Simulation summary

hexagonal Ru (P6$_3$/mmc, #194), (4$\bar{1}$$\bar{3}$0) surface plane, non-reconstructed, misoriented from (10$\bar{1}$0), terraces capped by a narrowly spaced plane pair, second most energetically favorable edge termination at the PBEsol level, its lowest-coordination site being Ru with 5 nearest neighbors | RPBE on rescaled PBEsol geometries (remark: not checked against measurements) | work function Φ: 4.25 eV [measured: Ru (hcp, P63/mmc): work function = 4.52 eV (photoelectric)]
Rh(111) with 25% of its top-layer atoms replaced by Si | RPBE (remark: the added element's arrangement is assumed) | work function Φ: 4.81 eV
cubic Cu (Fm$\bar{3}$m, #225), (430) surface plane, non-reconstructed, misoriented from the (110) plane | RPBE on rescaled PBEsol geometries (remark: not checked against measurements) | work function Φ: 4.16 eV [measured: Cu (fcc, Fm-3m): work function = 4.65 eV (polycrystal, photoelectric)]
orthorhombic Rh$_2$Si (Pnma, #62), (110) surface plane, outer planes as cut: Rh/Rh/Rh/Si at depths of 0.0/0.2/0.6/0.8 Å, axes: 5.5 × 3.9 × 7.4 Å | optB88-vdW//rev-vdW-DF2 (remark: not checked against measurements) | work function Φ: 4.89 eV
Mo(110) with Ru in a quarter of its top layer | RPBE (remark: the added element's arrangement is assumed) | work function Φ: 4.41 eV
tetragonal CuAl$_2$ (I4/mcm, #140), (100) surface plane, outer planes as cut: Cu2/Al2/Al2/Cu2 at depths of 0.0/1.0/2.1/3.0 Å, axes: 6.0 × 6.0 × 4.9 Å | r2SCAN+rVV10//rev-vdW-DF2 (remark: not checked against measurements) | work function Φ: 4.40 eV
cubic Ir (Fm$\bar{3}$m, #225), (223) surface plane, non-reconstructed, misoriented from the (111) plane | r2SCAN+rVV10 on rescaled PBEsol geometries (remark: not checked against measurements) | work function Φ: 5.47 eV [measured: Ir (phase not stated): work function = 5.4 eV (value at 0 K, vacuum thermionic emission)]
MoSi2 (I4/mmm), (001) surface, outer planes as cut: Si/Mo/Si/Si at depths of 0.0/1.3/2.6/3.9 Å, axes: 3.2 × 3.2 × 7.9 Å | rev-vdW-DF2 (remark: not checked against measurements) | work function Φ: 4.65 eV [measured: MoSi2 (I4/mmm): work function = 4.5 eV (approximate mid-value of reported values)]
CoSi2, (132) surface, fluorite structure, unreconstructed, terrace ending in a whole Si-Co-Si layer, vicinal to (111), second lowest-energy edge termination in PBEsol at midway chemical potentials, whose least coordinated atom is Si with 5 neighbours, stoichiometric | PBEsol (remark: not checked against measurements) | work function Φ: 4.91 eV
cubic Al (Fm$\bar{3}$m, #225), (11 $\bar{1}$ 1)-oriented surface, non-reconstructed, misoriented from the (100) plane | r2SCAN+rVV10 on rescaled PBEsol geometries (remark: not checked against measurements) | work function Φ: 4.35 eV
cubic CoSi (P2$_1$3, #198), (301) surface plane, outer planes as cut: Si/Si/Si2/Co at depths of 0.0/0.1/0.3/0.6 Å | optB88-vdW//rev-vdW-DF2 (remark: not checked against measurements) | work function Φ: 4.89 eV [measured: CoSi (P213): work function = 4.87 eV (polycrystal)]
cubic NiSi$_2$ (Fm$\bar{3}$m, #225), (331) surface plane, outer planes as cut: Ni/Si/Si/Ni at depths of 0.0/0.3/0.9/1.2 Å | RPBE//rev-vdW-DF2 (remark: not checked against measurements) | work function Φ: 4.54 eV [measured: NiSi2 (Fm-3m): work function = 5.03 eV]
orthorhombic NiSi (Pnma, #62), (101) surface plane, outer planes as cut: Ni/Ni/Si/Si at depths of 0.0/0.1/0.2/0.8 Å, axes: 5.2 × 3.4 × 5.6 Å | rev-vdW-DF2 (remark: not checked against measurements) | work function Φ: 4.97 eV [measured: NiSi (Pnma): work function = 4.82 eV]
hexagonal TaSi$_2$ (P6$_4$22, #181), (10$\bar{1}$1) surface plane, outer planes as cut: TaSi/Ta/TaSi/Si at depths of 0.0/0.6/1.2/1.7 Å | rev-vdW-DF2 (remark: not checked against measurements) | work function Φ: 4.31 eV [measured: TaSi2 (P6222): work function = 4.71 eV (298 K)]
orthorhombic TiSi (Pnma, #62), (201) surface plane, outer planes as cut: TiSi/Si/Si/TiSi at depths of 0.0/0.6/0.9/1.5 Å, axes: 6.5 × 3.6 × 5.0 Å | r2SCAN+rVV10//rev-vdW-DF2 (remark: not checked against measurements) | work function Φ: 4.11 eV
tetragonal Al$_3$Ta (I4/mmm, #139), (102) surface plane, axes: 3.8 × 3.8 × 8.6 Å | optB88-vdW//rev-vdW-DF2 (remark: not checked against measurements) | work function Φ: 4.37 eV [measured: Al3Ta (phase not stated): work function = 3 eV (1500 K, approximate)]
tetragonal Al$_3$Ti (I4/mmm, #139), (100) surface plane, axes: 3.8 × 3.8 × 8.6 Å | r2SCAN+rVV10//rev-vdW-DF2 (remark: not checked against measurements) | work function Φ: 4.47 eV
bare W(110) | r2SCAN+rVV10 | work function Φ: 4.99 eV